## SiMe3(OMe) adsorbed on bare θ-TaN(0001), ending in Ta, molecularly adsorbed at 1.12 per nm²
r²SCAN+rVV10 results
remark: the surface is metastable, as it has a lower form; at best metastable, as a reacted form is lower in r2SCAN+rVV10
min. d(C–Ta), adsorbate C to surface Ta: 2.64 angstrom
min. d(O–Ta), adsorbate O to surface Ta: 2.15 angstrom
min. d(H–Ta), adsorbate H to surface Ta: 2.05 angstrom
largest change in d(Si–O) from the free to the adsorbed molecule: 0.069 angstrom
largest change in d(Si–C) from the free to the adsorbed molecule: 0.050 angstrom
largest change in d(C–H) from the free to the adsorbed molecule: 0.049 angstrom